Compound & Space group & Case & Theory & Remark & Result \\
\hline
VRuRhZn & F-43m & substitutional titanium on the vanadium site, 1/8 substitution & r2SCAN & - & substitution energy -1.1 eV \\
LaPd2Sn2 & C2/m & (110) facet, d_slab = 13.0 Å & vdW-DF-C09 & - & workfunction 4.3 eV \\
Be12Pd & I4/mmm & neutral Pd vacancy, 52-atom cell, Be-rich & r2SCAN & - & ΔE_f 3.0 eV \\
BaAg2IrF8 & P2/m & neutral interstitial lithium atom, cell size N_atoms = 36 & r2SCAN & - & DOS spin polarization near E_F -57.83 %; total spin moment m_s of the cell 2 μ_B; maximum spin magnetic moment on a single atom 0.494 μ_B \\
La3FeC3 & Cmcm & (010) facet, d_slab = 10.6 Å & r2SCAN & doubtful & workfunction 2.4 eV \\
fluorite-type cobalt disilicide & Fm-3m & substitutional tin on the cobalt site, 1/8 substitution & MACE-MPA-0 (machine-learned potential) & - & substitution energy 4.6 eV \\
In7GaSe4S4 & P1 & substitutional bromine on the selenium site (site 1 of 4), 1/8 substitution & HSE06+D3(BJ) & doubtful & calculated width of the largest electronic gap close to E_F 0.945 eV; total spin moment m_s of the cell 0.000 μ_B; maximum spin magnetic moment on a single atom 0.000 μ_B \\
TiMnRhGe & F-43m & (110) facet, d_slab = 10.5 Å & PBEsol & - & magnetic moment 0.2 μB per atom \\
FeCo4Pd3Pt3Cu & Pm & - & HISS & doubtful: the cell isn't fully relaxed & calculated energy gap 0.0 eV \\
In2GaAlP4 & Pc & neutral antisite indium on the aluminum sublattice, 32-atom supercell, referenced to the pure elements & mBEEF & doubtful: it includes the strain energy of another functional's geometry & ΔE_f 0.8 eV \\
Ta4Nb2C3 & P31m & neutral interstitial nitrogen atom, 27-atom supercell, referenced to the pure elements & PBEsol & - & ΔE_f -2.2 eV \\
Cs2SiH6 & Fm-3m & (110) facet, d_slab = 5.9 Å & HSE06 & - & calculated minimum direct band gap 3.256 eV \\
USb2O6 & C2/m & neutral missing oxygen atom (next to 1 Sb), 36-atom supercell, referenced to the pure elements & MS-PBEl & doubtful: it includes the strain energy of another functional's geometry & ΔE_f 3.6 eV \\
La2RhGe & Amm2 & - & vdW-DF3-opt2 & - & density of states within about 0.4 eV of the Fermi energy 0.826 states/eV per atom \\
Ti4C & R-3m & - & vdW-DF-cx & - & density of states within about 0.2 eV of the Fermi energy 1.149 states/eV per atom \\
HfPt4Se10 & P-3m1 & neutral missing selenium atom (site 3 of 5), cell size N_atoms = 45 & GFN1-xTB (tight binding) & - & density of states within about 0.4 eV of the Fermi energy 0.392 states/eV per atom \\
TiNb & - & (110) film, about 10 Å thick, with Al for the outermost Nb & PBEsol & - & mean nearest-neighbour (NN) spacing 2.719 Å; vertical distance between the top and bottom atoms 7.207 Å; nearest-neighbour distance from a substitution site to the rest of the slab 2.790 Å \\
MgWSe4 & P2/c & - & TPSS & doubtful: it includes the strain energy of another functional's geometry & formation enthalpy -0.4 eV/atom \\
RbLi2F3 & I4/mmm & (100) facet, d_slab = 3.8 Å & PBEsol & - & conduction band minimum below the vacuum level 1.1 eV \\
MgCuIn4 & I4/mcm & neutral In vacancy, 24-atom cell & r2SCAN+SOC & - & density of states within about 0.4 eV of the Fermi energy 0.350 states/eV per atom \\
BaPbCl4 & P4/mmm & - & PBEsol & without LO-TO splitting & highest-frequency Γ mode without LO–TO splitting 202 1/cm \\
plumbic oxide & Pnnm & (100) facet, d_slab = 12.5 Å & HSEsol+SOC & - & ionization energy 8.6 eV \\
Ge2Si5C & Cm & (010) facet, d_slab = 7.3 Å & PBEsol & - & surface energy per unit area 1.0 J/m² \\
β-cristobalite-type germanium oxide & I-42d & (110) facet, d_slab = 7.2 Å & PBEsol & - & surface energy per unit area 1.5 J/m² \\
Ag4TeO5 & I4/m & (001) surface, 7.8 Å film & r2SCAN+SOC & - & conduction band minimum below the vacuum level 5.3 eV \\
Y3ScAg2 & P4/mmm & - & LDA & doubtful: it includes the strain energy of another functional's geometry & formation enthalpy -0.2 eV/atom \\
CaZr5N6 & - & (010)-oriented slab, ~15 Å slab cut parallel to {110} of the cubic parent structure, with As occupying the outermost N sites & r2SCAN & - & workfunction 4.5 eV \\
W2Mo2SSe7 & P3m1 & substitutional tantalum on the tungsten site (site 2 of 2), 1/6 substitution & rev-vdW-DF2 & - & calculated width of the largest electronic gap close to E_F 0.321 eV; calculated gap between the highest occupied and lowest unoccupied levels 0.000 eV \\
InGa4AsSb4 & Imm2 & (100) facet, d_slab = 4.3 Å & BEEF-vdW & - & conduction band minimum below the vacuum level 4.0 eV \\
Fe2Co3 & R-3m & - & PBEsol & - & magnetic moment 2.1 μB per atom \\
Ta5Fe & P4/mmm & (110) facet, d_slab = 9.0 Å & r2SCAN & - & magnetic moment 0.1 μB per atom \\
Ba5As2 & C2/c & - & PBEsol & - & density of states within about 0.4 eV of the Fermi energy 0.978 states/eV per atom \\